At the GFN1-xTB (tight binding) level, rhombohedral Ge$_{3}$Si$_{6}$Sn in No. 160 shows an average volume per atom of 24 Å3/atom.